Calculated properties

crystal	system	functional	remark	per-cell infrared absorption intensity for light polarized normal to the surface [km/mol]
hydroxylated α-cristobalite SiO₂(101) (single silanols, 4.9 OH/nm²)	band of the antisymmetric C-H stretch of CH2 bonded to two C (mixed with the antisymmetric C-H stretch of CH3 bonded to C; antisymmetric C-H stretch of CH2 bonded to C and Si; one mode per cell) at the reacting site after the step O-H* + Si(nPr)(OMe)3 → O-Si(nPr)(OMe)2* + MeOH, cell area 1.6 nm²	DFT (PBEsol)	not checked against measurements; the product may have lower forms	0.6
otherwise hydrogen-covered silicon (110) face	band of the bend of GeH bonded to Ge and two Si (2 modes per cell) at the reacting site after the step GeH4(g) → GeH3* + H* (at two bonded surface atoms (bare Ge and bare Ge)), cell area 1.3 nm²	rev-vdW-DF2	not checked against measurements; the product may have lower forms	1.1